Computed values

With r²SCAN on r²SCAN+rVV10 geometries, we obtain for a surface Al atom (bonded to 9 Al, and to Ti of the adsorbate; 0.1 Å above the adsorbate-free surface's top heavy atom; one of 2 alike) beside intact adsorbed Ti(NMe2)4 on clean (111) surface of aluminum (adsorbed at a surface density of 0.91 × 10¹⁴ per cm²) (remark: partly dissociated, with a bond stretched by over 18%) a Bader charge of Al (ground state) of -0.19 e and a Bader charge of Al (with the core hole, counting its charge) of -1.56 e.

Calculations on the Ge-C pair ($\mathrm{Ge_{Al}}$–$\mathrm{C_{N}}$) in wurtzite aluminium nitride [P6$_3$mc, No. 186] (defect charge of -2) with DFT (r2SCAN) yield a Bader charge of Al (mean over 3 atoms 2.5 Å from the defect's centre) of 2.38 e, a Bader charge of N (mean over 2 atoms 2.5 Å from the defect's centre) of -2.23 e, a Bader charge of N (mean over 2 atoms 3.0 Å from the defect's centre) of -2.40 e, a Bader charge of Al (one atom 3.2 Å from the defect's centre) of 2.41 e, a Bader charge of N (mean over 2 atoms 3.3 Å from the defect's centre) of -2.42 e and a Bader charge of Al (mean over 2 atoms 3.6 Å from the defect's centre) of 2.41 e.